Calculated properties

Task: estimate the r²SCAN+rVV10 result for NH<sub>6</sub>InP<sub>2</sub>O<sub>6</sub> (No. 186).
Answer: theoretical E<sub>g</sub> 4.94 eV

Task: estimate the DFT-r2SCAN result for SnGa<sub>2</sub>SrO<sub>6</sub> (No. 148) (at a temperature of 600 K).
Answer: frequency ω at which the normalized cumulative κ<sub>L</sub> of 100 nm grains reaches 50% 72 1/cm and frequency ω at which the normalized cumulative κ<sub>L</sub> of 100 nm grains reaches 90% 242 1/cm

Q: What does DFT-r2SCAN give for NiAs-type NiPo?
A: The superconducting T<sub>c</sub> for a Coulomb pseudopotential of 0.10 is 0.82 K and the superconducting T<sub>c</sub> for a Coulomb pseudopotential of 0.16 is 0.16 K.

Q: What does DFT-r2SCAN give for antifluorite PbMg<sub>2</sub>?
A: The frequency of the highest polar LO mode is 205 1/cm.

Task: estimate the HSE06+SOC result for holes in Cs2AgTaS4 (Fddd).
Answer: Seebeck coefficient α for a doping density of 1e+18/cm³ at 300 K 683 μV K⁻¹, Seebeck coefficient α for a doping density of 1e+19/cm³ at 300 K 485 μV K⁻¹, Seebeck coefficient α for a doping density of 1e+20/cm³ at 300 K 289 μV K⁻¹ and Seebeck coefficient α for a doping density of 1e+21/cm³ at 300 K 101 μV K⁻¹

Q: What does DFT-r2SCAN give for TiLu<sub>2</sub>O<sub>5</sub> (No. 62)?
A: The frequency of the highest polar LO mode is 806 1/cm.

Task: estimate the r²SCAN+SOC result for holes in langasite-type HfGa<sub>5</sub>La<sub>3</sub>O<sub>14</sub>.
Answer: maximum PF/τ at 300 K 15 ×10¹⁰ W/(m K² s), maximum PF/τ at 600 K 16 ×10¹⁰ W/(m K² s) and maximum PF/τ at 900 K 15 ×10¹⁰ W/(m K² s)

Q: What does r²SCAN+SOC give for ReTe<sub>2</sub> (No. 2) (remark: The undoped crystal's own electrons and holes change the coefficient by 10 μV/K or more up to 10¹⁹ per cm³ at 600 K and up to 10²⁰ at 900 K, and the second set's often at heavier doping and lower temperature too. Those values hang on the gap, and on giving electrons and holes the same relaxation time. r2SCAN usually makes a gap too narrow. HSE06 gives these bands a gap of 0.81 eV)?
A: The intrinsic electron or hole concentration at 300 K is 4.2e+15 per cm³, the intrinsic electron or hole concentration at 600 K is 1.7e+18 per cm³ and the intrinsic electron or hole concentration at 900 K is 1.7e+19 per cm³.